Nb6BC3 in Amm2 by r2SCAN → electronic density of states near the Fermi level (within about 0.2 eV) 0.398 states/eV per atom
KO3Br in R3m by LDA → calculated Eg (direct) 3.463 eV
CsLuSeTe in Pmm2 by PBE → electron band mass 0.41 m_e
GeSSe in C2/m by PBE+D3(BJ) (remark: without LO-TO splitting) → highest optical phonon frequency at Γ 342 1/cm
Pb2Bi in P6/mmm by PBE → ρ_calc 10.77 g cm⁻³, mean NN distance 3.333 Å, lattice constant a 5.671 Å, c-axis length 3.450 Å, average nearest-neighbor distance at the 11-coordinate Pb site 3.539 Å
Sr2CaTi3O9 in P4/mmm, at 6 GPa by PET-MAD-S 1.6 (machine-learned potential) → mean atomic volume 11.4 Å³ per atom
MgIr2O4 in Fd-3m, +1% biaxial strain in the (001) plane by PBEsol (remark: doubtful) → hole conductivity effective mass (directional harmonic mean) 4.870 m_e
In4GaAlP6 in Cm by PBE → formation energy from the elements -0.33 eV/atom